| Formula | Symmetry | System | Method | Remark | Result |
|---|---|---|---|---|---|
| (101) face of alpha-cristobalite SiO₂ carrying 4.9 hydroxyls per square nanometre as single silanols | - | O atom (in C7H9O3Ru; bonded to 2 O) of the adsorbed product of the step O-Ru(EtCp)* + O3 → O-Ru(EtCpO3)* (earlier: Ru(EtCp)(dmpd) binds at O-H and loses dmpd as Hdmpd; dmpd = 2,4-dimethylpentadienyl), coverage 0.61 per nm² | HSE06 ΔSCF on r2SCAN+rVV10 geometries | its lab check passed, but had no case like this; the product may have lower forms; less sure, as electrons probably drifted into a level that the hole pulls down | O 1s binding energy (referenced to the vacuum level of the adsorbate-free surface, calibrated to one measured line) 540.44 eV; E_B(O 1s) − E_B(substrate O 1s) 2.49 eV |
| 4H-silicon carbide | #186 | substitutional Sc on the Si site next to substitutional Mg on the Si site, 4H polytype, charge +1, spin 2, on the hexagonal site of Si and the quasi-cubic site of Si, about Cs symmetry, nucleus: Sc with 5 C at 2.09 to 2.87 Å, part of the defect, 2.16 Å from the atom with the most spin | r2SCAN on HSE06 geometries | the ground state is unsure | Voronoi atomic spin population ρ 0.137 electrons |
| a-In–Ga–Zn–O with cation ratio In:Ga:Zn = 1:2:1 | - | metal atom (of those within 4 Å) whose 1s level changes most at interstitial H (charge +1) | HSE06 on r2SCAN geometries | such values missed their lab check; a learned potential made the glass; some sites include a lasting rearrangement of the glass | max abs(C_Q) of ⁷¹Ga for 9 sites with Ga as that atom 23.6 MHz; SD (1σ) of absolute ⁷¹Ga C_Q values (9 Ga sites) 3.8 MHz; mean absolute quadrupolar coupling constant C_Q (e²qQ/h) of ⁷¹Ga over the 5 sites with 4 O neighbours 20.3 MHz; mean absolute quadrupolar coupling constant C_Q (e²qQ/h) of ⁷¹Ga over the 4 sites with 5 O neighbours 16.9 MHz |
| Si2N2O | Cmc21 | Sc on Si's site, charge +1, spin 1, about C1 symmetry, nucleus: Si with 1 O at 1.59 Å and 3 N at 1.70 to 1.73 Å, 4.38 Å from the atom with the most spin | DFT-HSE06 | the isotropic part lacks core polarization | isotropic HFCC of ²⁹Si 13.2 MHz; silicon-29 dipolar hyperfine coupling constant (A∥ − A_iso)/2 -0.18 MHz |
| a free-standing (100) film of 8 cation layers cut from tetragonal (P42/nmc) Hf0.5Zr0.5O2 | - | indexed on a 3.6 × 3.6 × 5.2 Å cell, Hf and Zr in alternate planes, with 3 HCl taken up on each face per 37 Å² cell | one-shot HSE06 on r2SCAN+rVV10 orbitals and geometries | not checked against measurements; the bare film is only metastable; some molecules are loosely bound and turn easily; sensitive to the arrangement of H | ionization potential change ΔI compared with the bare slab (bulk valence band top to vacuum level, both faces averaged) 1.27 eV |
| homoepitaxial Ni adatom on Ni(111) under 3% biaxial tensile strain | - | - | transition-state theory on RPBE | not checked against measurements | adatom hop rate per path along the easy diffusion direction at 25 °C 5.9e+10 s⁻¹ |
| pre-reaction complex of the gas-phase ligand exchange InF₃ + SiCl(CH₃)₃ → InClF₂ + SiF(CH₃)₃ | - | singlet | ωB97X-D3(BJ) | - | distance between the In and F atoms whose bond is broken in the reaction 1.96 Å; Mayer bond index of the In-F bond that the reaction cleaves 0.77; distance between the Si and Cl atoms whose bond is broken in the reaction 2.17 Å; Mayer bond index of the Si-Cl bond that the reaction cleaves 0.81; In–Cl separation for the bond created by the reaction 2.55 Å; Mayer bond order (MBO) of the In–Cl bond created during the reaction 0.40 |
| Zn on Hf's site near the interface of amorphous HfO2 on amorphous InGaZnO4 | - | 5.5 Å into the amorphous HfO2 from interface 2, at a site bonded to 7 O | DFT-HSE06 | one site in one model; involves a charge at which the stack's own anions bond to each other; this method missed its lab check; includes rebonding | mass-weighted distortion ΔQ (0/-2) 18.1 amu^½ Å |
| a-In–Ga–Zn–O with cation ratio In:Ga:Zn = 1:3:2 | - | H atom (neighbours Zn at 1.62 Å (which has 3 O), Ga at 1.84 Å (3 O); nearest O at 2.48 and 2.67 Å) at an O vacancy holding one H (charge -1; as H on metal; the missing O was bonded to 2 Ga and 1 Zn; nearest metals Ga at 1.5 Å, Ga at 1.7 Å, Zn at 2.3 Å, Ga at 3.2 Å and Ga at 3.3 Å) | DFT-r2SCAN | such values missed their lab check, which had only other elements; a learned potential made the glass; metals trap two of the electrons, and in HSE06 such forms are almost never as stable as charge +1 | NQCC C_Q for ²H 0.070 MHz; asymmetry parameter of the nuclear quadrupole interaction 0.21 |
| wurtzite aluminum nitride | #186 | substitutional Hf on the Al site next to substitutional Hf on the Al site, charge -1, spin 1/2, about Cs symmetry, nucleus: Hf with 5 N at 2.04 to 2.93 Å, part of the defect and with the most spin, mean of 2 alike | DFT-HSE06 | hardly checked against measurements for such a metal; the orbital term is left out, and may be large; the isotropic part lacks core polarization | hafnium-177 hyperfine interaction tensor eigenvalue closest to zero 5.35 MHz; ¹⁷⁷Hf HFC principal value A_ii (second largest in magnitude) 11.1 MHz; principal component of A(¹⁷⁷Hf) with the largest absolute value -12.0 MHz |
| a-In–Ga–Zn–O with cation ratio In:Ga:Zn = 5:1:6 | - | O atom (neighbours Zn at 1.90 Å (which has 4 O), Zn at 1.90 Å (4 O), Zn at 2.00 Å (4 O), Zn at 2.05 Å (4 O)), defect-free, quenched sample 6, 1 eV broadening, energy scale calibrated to ZnO's measured peak | r2SCAN with a full core hole | not checked against measurements; a learned potential made the glass | O K-edge absorption intensity at the top of peak 1 of 4 (as a cross section) 1.03 Mb; O K-edge XANES peak height (absolute cross section, 2nd of 4 peaks) 0.96 Mb; O K-edge NEXAFS cross section at the 3rd of 4 maxima 0.45 Mb; O K-edge NEXAFS peak height (absolute cross section, 4th of 4 peaks) 0.47 Mb |
| bare, unpassivated (110) InP | - | N atom (in H3N2; bonded to 2 H and N, and to In of the surface) of the adsorbed product of the step N2H4 → NHNH2* + H* (N2H4 dissociates at a bond to H), coverage 0.68 per nm² | HSE06 ΔSCF on r2SCAN+rVV10 geometries | not checked against measurements; the product may have lower forms | BE(N 1s) − BE(N 1s, N bonded to 2 H and N in N₂H₄ gas) -1.12 eV |